Computed values

tetragonal WSi2 (I4/mmm), -3.6% biaxial strain in the (001) plane, other dimensions held | DFT-PBE | lowest zone-center optical phonon frequency (negative if imaginary) 302.8 cm-1